Q: What does HISS give for H-decorated O vacancy near the interface of amorphous Hf0.5Zr0.5O2 on amorphous SiO2 (a-Hf0.5Zr0.5O2 side of interface 1, d = 1.2 Å) (remark: one site in one model; a nearby site is lower; a lower state of another sort isn't counted; a lower structure may be missing; the passivant doesn't stay bonded at the defect; includes a wider rearrangement of the stack; not checked against measurements)?
A: The passivation reaction energy (negative if exothermic) exchanging atoms with H2 molecules (Fermi level at mid-gap of amorphous Hf0.5Zr0.5O2) is -1.09 eV.

Q: What does harmonic transition-state theory on RPBE//rev-vdW-DF2 give for the reaction HCOOH* → COOH* + H* on Ir(111) precovered with 2.9 PF3 per nm² (1.03 nm² cell)?
A: The log10 of the forward rate constant in s⁻¹ (200 °C) is 5.2, the log10 of the forward rate constant in s⁻¹ (300 °C) is 6.4, the log10 of the forward rate constant in s⁻¹ (400 °C) is 7.3 and the log10 of the backward rate constant in s⁻¹ (300 °C, per site at unit coverages) is 0.7.

Q: What does r2SCAN on HSE06 geometries give for a Ni(i) center in α-Al2O3 (charge -1, spin 1/2, about C1 symmetry, nucleus: O with 3 Al at 1.81 to 1.94 Å and 1 Ni at 1.98 Å, 1.98 Å from the atom with the most spin) (remark: this charge is never the stable one; in a test radical the isotropic part was over 25% off the all-electron value)?
A: The isotropic ¹⁷O hyperfine coupling a is -117 MHz and the axial ¹⁷O hyperfine coupling b (A∥ = a + 2b) is -10.8 MHz.

Task: estimate the DFT (PBEsol) result for randomly distributed substitutional Cl on Al sites in Al3Sc [Pm-3m, cubic] (c = 5.8/100 per lattice site, or 8% relative to Al sites only) (remark: many defects may have changed form on relaxing).
Answer: density 3.06 g/cm³ and volume change from the perfect crystal with as many sites (uncertain by 0.5 points or more) 2.5 %

Task: estimate the hybrid DFT (HSE06) result for In on Ga's site next to a vacancy of Ga in wurtzite GaN [P63mc] (net spin 2 μB at charge -1 and 1 μB at charge -2, in a metastable form at charge -2) (remark: such values missed their lab check).
Answer: relaxation energy (charge -1, from the geometry of charge -2) 0.52 eV, Huang Rhys factor (charge -1, from the geometry of charge -2) 12, effective phonon energy (charge -1, along the -1/-2 configuration coordinate) 36 meV, relaxation energy (charge -2, from the geometry of charge -1) 0.58 eV, Huang Rhys factor (charge -2, from the geometry of charge -1) 13 and effective phonon energy (charge -2, along the -1/-2 configuration coordinate) 39 meV

Task: estimate the CCSD(T)//ωB97X-D3(BJ) result for the gas-phase dissociative electron attachment e⁻ + AsH(OiPr)2 → AsH(OiPr)⁻ + OiPr (remark: not checked against measurements).
Answer: thermochemical threshold energy at 0 K 2.21 eV

Q: What does DFT (r2SCAN) give for Ni2Al3 [P-3m1, trigonal] (Ni2Al3-type (D5₁₃), [10-10] uniaxial-stress tension)?
A: The transverse strain (perpendicular to the load and to [-12-10], at 15% tensile strain) is -1.1 %, the transverse strain (perpendicular to the load and to [-12-10], at 17.5% tensile strain) is -1.1 %, the transverse strain (perpendicular to the load and to [-12-10], at 20% tensile strain) is -1.1 % and the transverse strain (perpendicular to the load and to [-12-10], at 22.5% tensile strain) is -0.9 %.

Q: What does CCSD(T)//ωB97X-D3(BJ) give for gaseous SiPhF3 (name: trifluoro(phenyl)silane) (remark: not checked against measurements; the ion is at best metastable; a dipole-bound anion wouldn't show in this basis)?
A: The adiabatic electron affinity is -0.08 eV.

Task: estimate the RPBE on rescaled r2SCAN geometries result for a freestanding (0001) thin film (t = 1.32 nm) of NbSi2 [P6_222, hexagonal] (6 atomic layers thick, [11-20] transport direction, T = 300 K) (remark: not checked against measurements).
Answer: ballistic conductance per width (Fermi level shifted by -0.2 eV) 8.11 G₀/nm, ballistic conductance per width (Fermi level shifted by -0.1 eV) 8.73 G₀/nm, ballistic conductance per width (Fermi level shifted by +0.1 eV) 7.76 G₀/nm and ballistic conductance per width (Fermi level shifted by +0.2 eV) 8.18 G₀/nm

Q: What does HSE06 on r2SCAN geometries give for Bi_Si at the 60° perfect dislocation in Si [Fd-3m, cubic] (Burgers vector 1/2⟨110⟩, line along ⟨110⟩, glide plane (111), core structure: glide set, with a 5/7 ring and its core atoms paired along the line, one defect per 15.4 Å of line) (remark: not checked against measurements)?
A: The most stable charge state (at the core, Fermi level at mid-gap) is 1 e and the most stable charge state (in the bulk, Fermi level at mid-gap) is 1 e.

Q: What does hybrid DFT (HSE06) give for an N vacancy with added 2 H near the interface of pseudomorphic Al0.25Ga0.75N on GaN(0001) (1.0 Å into the Al0.25Ga0.75N from interface 1, the Ga face, (0001), of GaN against Al0.25Ga0.75N) (remark: one site in one model)?
A: The net spin moment (charge state 0) is 1 μB and the largest Hirshfeld spin of one atom, on Ga (charge state 0) is 0.18 μB.

Q: What does ωB97M-V//ωB97X-D3(BJ) give for the W(OH)F5···H2O precursor complex on the gas-phase protolysis pathway to W(OH)2F4 + HF (spin singlet) (remark: not checked against measurements)?
A: The enthalpy at 298 K relative to the separated reactants is -44.3 kJ/mol.

Task: estimate the DFT (PBEsol) result for randomly distributed substitutional Zr on Ru sites in Ru [P6_3/mmc, hexagonal] (concentration of 12.0 per 100 host sites).
Answer: shortest distance from Zr to the nearest Zr 2.77 Å, shortest distance from Zr to the nearest Ru 2.56 Å and shortest distance from Ru to the nearest Ru 2.53 Å

Q: What does r2SCAN on r2SCAN+rVV10 geometries give for a Cl atom (in Cl2Si; bonded to Si; one of 2 alike) of reacted SiCl4 (split into Cl2Si (on O) and 2 × Cl (on Ga)) on bare β-Ga2O3(010) (coverage 0.73 per nm²) (remark: the surface is metastable, as it has a lower form; other products may be lower)?
A: The Bader charge of Cl (ground state) is -0.74 e, the Bader charge of Cl (with the core hole, counting its charge) is 0.03 e, the adsorbate's gain of Bader electrons with the core hole (which overstates the charge transfer) is 0.22 and the range of the initial-state Cl 2p3/2 shifts over the like atoms (highest less lowest) is 0.10 eV.

Task: estimate the ωB97M-V/SMD//B3LYP-D4 result for the second transition state of F⁻ attack on the SiO2 model cluster Si(OH)2F-OSiH3 in aqueous solution (Si–O cleavage pathway) (2 further explicit waters, etchant at 1 mol/L, associative path; at this point: Si-O breaks).
Answer: Si-O Wiberg bond order (bond to the leaving group) 0.14, intrinsic atomic orbital charge on the central Si 2.02 e and intrinsic atomic orbital charge on the leaving O -1.05 e

Q: What does DFT (PBEsol) give for tetragonal (P42/nmc) Hf0.5Zr0.5O2 with Sc on 12.5% of the cation sites and Mo on 6.25% of the cation sites (stress-free, one quasi-random Hf13Zr13Sc4Mo2O64 cell) (remark: not checked against measurements; the tetragonal cell is distorted, and is tetragonal only on average)?
A: The mean optical permittivity is 5.51.

Q: What does ωB97M-V//ωB97X-D3(BJ) give for the reactant complex of the gas-phase ligand exchange RuCl2(CO)3 + Al(CH3)3 → Ru(CH3)Cl(CO)3 + Al(CH3)2Cl (singlet) (remark: not checked against measurements)?
A: The enthalpy at 298 K relative to the separated reactants is -54.7 kJ/mol.

Task: estimate the harmonic transition-state theory on RPBE//rev-vdW-DF2 result for Si3H8(ad) → SiH3SiHSiH3(ad) + H(ad) on NiSi(111) (Ni/Si-terminated) with dmap precoverage 1.9 nm⁻² (1.54 nm² cell, dmap: 1-dimethylamino-2-propoxide) (remark: the layer has a lower arrangement that the search missed; any barrier to entering the layer is left out).
Answer: log10 of the reaction probability per collision from the gas (300 °C, if the layer doesn't block it) -12.0

Q: What does r2SCAN ΔSCF on HSE06 geometries give for a Si atom (bonded to 4 C at 1.88 to 1.94 Å; 3.4 Å from the defect's centre; 3.7 Å into the 4H-SiC from the interface) at interstitial H (charge +1; 3.3 Å into the 4H-SiC from the interface) in a stack of nitrided SiO2 on 4H-SiC(11-20) (remark: atoms' shifts narrowly missed their lab check; one small model of the interface; the frozen core made Si's shifts 12% too large in test molecules)?
A: The core-level Si 2p binding-energy shift (relative to the same atom without the defect) is 0.51 eV.

Task: estimate the HSE06 on r2SCAN geometries result for a Ga atom (bonded to 3 O and 1 H; to 4 O without the defect; 1.45 Å from the defect) at an O vacancy holding one H (charge -1; as H on metal; the missing O was bonded to 2 Ga and 1 Zn; nearest metals Ga at 1.5 Å, Ga at 1.6 Å, Zn at 2.0 Å, Ga at 3.5 Å and Zn at 3.5 Å) in amorphous In-Ga-Zn oxide (In:Ga:Zn = 1:3:2) (remark: such values missed their lab check; a learned potential made the glass; metals trap two of the electrons, and in HSE06 such forms are almost never as stable as charge +1).
Answer: quadrupole coupling C_Q of ⁷¹Ga -16.3 MHz

Task: estimate the DFT (r2SCAN) result for a Zn atom (bonded to 4 O; 2.84 Å from the defect) at an O vacancy with one H 2.4 Å away (charge -1; as H on metal; the missing O was bonded to 3 Ga; the metals nearest to the vacant site are Ga at 1.5 Å, Ga at 1.7 Å, Ga at 2.1 Å, Ga at 3.1 Å and Zn at 3.4 Å) in a-GaZnO (Ga:Zn = 5:1) (remark: such values missed their lab check; a learned potential made the glass; metals trap two of the electrons).
Answer: quadrupole coupling C_Q of ⁶⁷Zn -16.9 MHz and field-gradient asymmetry η 0.74

Q: What does DFT (r2SCAN) give for an In atom (bonded to 5 O; 3.94 Å from the defect) at an O vacancy holding two H (charge +2; as one H on metal and a hydroxyl; the missing O was bonded to 3 In; nearest metals In at 1.9 Å, In at 2.2 Å, In at 2.7 Å, In at 3.1 Å and In at 3.3 Å) in amorphous In-Zn oxide (In:Zn = 5:1) (remark: such values missed their lab check, which had only other elements; a learned potential made the glass)?
A: The quadrupole coupling C_Q of ¹¹⁵In is -189 MHz and the field-gradient asymmetry η is 0.50.

Q: What does r2SCAN molecular dynamics give for the recoil ejection of H2O from the surface of 9.7 nm⁻² geminal-silanol α-quartz SiO2(0001) modified by 1.4 nm⁻² HF (H2O with no covalent bonds to the surface and its H outermost, kicked as a whole along the outward normal with 0.7655 eV, 1.44 nm² cell, 0 K, single trajectory) (remark: may be off, as the trajectory didn't conserve energy well)?
A: The largest displacement in the slab (as the H2O comes clear) is 0.35 Å.

Task: estimate the rev-vdW-DF2 result for the band of the Hf-Cl stretch of Cl bonded to Hf (mixed with the skeletal bend at Hf bonded to two Cl and three O; 2 modes per cell) at the reacting site before the step (O)2HfCl2* + H2O → (O)2HfCl(OH)* + HCl (earlier: HfCl4 binds at O-H and loses Cl as HCl, then the grafted group loses Cl as HCl to another O-H) on hydroxylated monoclinic HfO2(-111) slab carrying 2.3 bridging and 2.3 terminal OH groups per square nanometer (supercell cross-section 1.3 nm²) (remark: not checked against measurements; less sure, as it couples to atoms that were held).
Answer: infrared intensity (per cell, field normal to the surface) 33 km/mol